Computed values

Formula & Space group & Theory & Calculated VBM–CBM gap [eV] \\
\hline
monoclinic Lu$_2$GeO$_5$ & C2/c & DFT-HSE06 & 5.55 \\
triclinic C$_{20}$H$_{20}$Br$_2$CuN$_4$O$_4$ & P-1 & DFT-HSE06 & 3.16 \\